Computed values

Calculations on the H_i–H_i center in monoclinic ZrO2 [P21/c] (charge -1, spin 1/2, about C1 symmetry, nucleus: Zr with 7 O at 2.06 to 2.28 Å, 3.32 Å from the atom with the most spin) with r²SCAN on HSE06 geometries (remark: not checked against measurements; this charge is never the stable one) yield a quadrupolar coupling constant of ⁹¹Zr of -21.7 MHz.